r²SCAN gives cubic CeO$_{2}$ a theoretical density of 7.11 g/cm³, an energy relative to competing phases of -129 meV atom⁻¹ and a cohesion energy of 6.94 eV/atom. Measurements on it find a density of 7.28 g/cm³.
r²SCAN+rVV10 predicts that LaZrSbO$_{6}$ (P312, No. 149) has a theoretical density of 5.74 g/cm³, an energy relative to competing phases of 58 meV atom⁻¹ and a cohesion energy of 6.31 eV/atom.
r²SCAN+rVV10 predicts that Mn$_{5}$Co$_{3}$ (Im-3m, No. 229) has a theoretical density of 7.79 g/cm³, an energy relative to competing phases of 68 meV atom⁻¹, a cohesion energy of 4.19 eV/atom and a density of states at the Fermi level of 0.15 per eV per atom.
r²SCAN+rVV10 gives SiTeS (P-1, No. 2) a theoretical density of 3.48 g/cm³ and a cohesion energy of 3.84 eV/atom.
r²SCANh gives InGa26N27 (Fm-3m) a theoretical density of 7.54 g/cm³ and an energy relative to competing phases of 480 meV atom⁻¹.
r²SCAN gives Na4P2S6 (C2/m) a theoretical density of 2.13 g/cm³, an energy relative to competing phases of -51 meV atom⁻¹ and a cohesion energy of 3.41 eV/atom.
r²SCAN+rVV10 predicts that GdCuZn$_{2}$ (Cmcm, No. 63) has a theoretical density of 8.48 g/cm³, an energy relative to competing phases of 14 meV atom⁻¹, a cohesion energy of 3.27 eV/atom and a density of states at the Fermi level of 0.48 per eV per atom.
r²SCAN predicts that Ba$_{3}$Ta$_{4}$O$_{12}$ (Im-3m, No. 229) has a theoretical density of 8.33 g/cm³, an energy relative to competing phases of 26 meV atom⁻¹, a cohesion energy of 7.00 eV/atom and a density of states at the Fermi level of 0.18 per eV per atom.
r²SCAN gives Bi$_{5}$O$_{4}$F$_{7}$ (Aea2, No. 41) a theoretical density of 8.72 g/cm³, an energy relative to competing phases of 34 meV atom⁻¹ and a cohesion energy of 3.90 eV/atom.
r²SCAN predicts that TiTa$_{2}$B$_{4}$ (Immm, No. 71) has a theoretical density of 10.65 g/cm³, an energy relative to competing phases of 15 meV atom⁻¹, a cohesion energy of 7.45 eV/atom and a density of states at the Fermi level of 0.18 per eV per atom.
r²SCAN gives Mg$_{3}$V$_{2}$O$_{8}$ (Cmce, No. 64) a theoretical density of 3.53 g/cm³, an energy relative to competing phases of -27 meV atom⁻¹ and a cohesion energy of 5.69 eV/atom. When Mg3V2O8 (Cmce) is measured, the density is 3.473 g/cm³ (orthorhombic, calculated from unit cell, X-ray).
r²SCAN gives Ag$_{4}$Al$_{3}$ (Immm, No. 71) a theoretical density of 7.44 g/cm³, an energy relative to competing phases of 11 meV atom⁻¹, a cohesion energy of 3.22 eV/atom and a density of states at the Fermi level of 0.24 per eV per atom.
r²SCAN+rVV10 gives Tl$_{2}$ZnGeTe$_{4}$ (I-42m, No. 121) a theoretical density of 7.21 g/cm³, an energy relative to competing phases of -6 meV atom⁻¹ and a cohesion energy of 2.88 eV/atom.
r²SCAN predicts that Na$_{5}$GeAs$_{3}$ (P2$_{1}$/c, No. 14) has a theoretical density of 3.27 g/cm³, an energy relative to competing phases of -12 meV atom⁻¹ and a cohesion energy of 2.51 eV/atom.
r²SCAN predicts that purple bronze TlMo$_{6}$O$_{17}$ has a theoretical density of 4.68 g/cm³, an energy relative to competing phases of -10 meV atom⁻¹, a cohesion energy of 5.57 eV/atom and a density of states at the Fermi level of 0.11 per eV per atom.
r²SCAN gives PdZnIn (Cmcm, No. 63) a theoretical density of 9.20 g/cm³, an energy relative to competing phases of 28 meV atom⁻¹, a cohesion energy of 3.10 eV/atom and a density of states at the Fermi level of 0.27 per eV per atom.